formula	space group	system	theory	result
cubic GaAs (110)/orthorhombic Ba$_3$P$_4$ (010) stack	-	-	r2SCAN+rVV10 with HSE06 band edges	valence band offset ΔE$_v$ (positive if lower in Ba$_3$P$_4$) -0.366 eV; conduction band offset ΔE$_c$ (positive if lower in Ba$_3$P$_4$) -0.131 eV
cubic C (100) on top of tetragonal BaTiO$_3$ (100)	-	-	r2SCAN+rVV10	separation work 2.94 J m⁻²; shortest distance across the interface 1.43 Å
hexagonal MnTe (0001) on top of tetragonal Tb$_2$O$_2$Te (102), lattice match 2	-	-	r2SCAN+rVV10	separation work 0.392 J m⁻²; shortest distance across the interface 3.27 Å; interface dipole 0.763 eV
cubic Mg$_2$Sn (111) on top of cubic InP (100), lattice match 4	-	-	r2SCAN+rVV10	separation work 1.19 J m⁻²; shortest distance across the interface 2.51 Å; interface dipole -0.755 eV
orthorhombic ZnCl$_2$ (010)/cubic InP (110) stack	-	-	r2SCAN+rVV10 with HSE06 band edges	valence band offset ΔE$_v$ (positive if lower in InP) -2.44 eV; conduction band offset ΔE$_c$ (positive if lower in InP) 1.74 eV
I4/mmm Ba4As2O(101) on P-3m1 Mg3Sb2(0001)	-	-	r2SCAN+rVV10 with HSE06 band edges	valence band offset ΔE$_v$ (positive if lower in Mg$_3$Sb$_2$) -0.0270 eV; conduction band offset ΔE$_c$ (positive if lower in Mg$_3$Sb$_2$) 0.588 eV
R-3m Ba3As2O8(01-12) on Pm-3m SrTiO3(110)	-	-	r2SCAN+rVV10	separation work 1.13 J m⁻²; shortest distance across the interface 2.40 Å; interface dipole -0.954 eV
BaZnAsF	P4/nmm	(101) surface	r2SCAN	surface formation energy 0.6 J m⁻²